DFT results

We ran r2SCAN on a vacancy–H defect pair (V(O)–Hᵢ) in quartz (SiO₂) (P3₂21, trigonal) (charge +1) (remark: such values missed their lab check) and found that its initial-state O 1s core-level binding-energy shift relative to the perfect crystal, averaged over 2 atoms 2.1 Å from the defect center is 1.38 eV, its initial-state O 1s BE shift vs. pristine bulk (one atom, 2.2 Å from defect center) is 1.27 eV, its initial-state O 1s BE shift vs. pristine bulk (one atom, 3.1 Å from defect center) is 0.43 eV, its initial-state O 1s BE shift vs. pristine bulk (one atom, 3.4 Å from defect center) is 0.45 eV, its initial-state O 1s BE shift vs. pristine bulk (one atom, 3.7 Å from defect center) is 3.40 eV and its initial-state O 1s BE shift vs. pristine bulk (one atom, 3.8 Å from defect center) is 0.43 eV.